DFT results

PET-OMAD-S (machine-learned potential) run on Mg2Cd2ZnHgTe6 [P1] finished: isotropic aggregate V_S = 1.545 km/s, Debye temperature Θ_D from the average sound velocity = 161.4 K
DFT-PBE run on Al2AsSb [P-4m2] finished: isotropic aggregate V_S = 2.936 km/s, Debye temperature Θ_D from the average sound velocity = 324.9 K